| crystal | space group | case | theory | result |
|---|---|---|---|---|
| NaGeNbO5 | P21/c | at 300 K | r²SCAN | lattice thermal conductivity 2.2 W/(m K); isotopically pure lattice thermal conductivity 2.2 W/(m K); lattice thermal conductivity in 100 nm grains 1.9 W/(m K); lattice thermal diffusivity 0.90 mm²/s; isochoric heat capacity 2.42 MJ/(m³ K); heat capacity weighted anharmonic linewidth percent of frequency 3.4 |
| Ho2ZrS5 | Pnma | - | r²SCAN | static permittivity 18 |